Computed values

Formula  Theory  Remark  Energy of the substitutional Te above the most stable state of Te there [eV]  Energy of the pair of substitutional Te and a vacancy on Ag sites above the most stable state of Te there [eV]
tellurium volume diffusion in crystalline fcc silver  RPBE  the same calculation in r2SCAN missed its lab check  0.00  0.41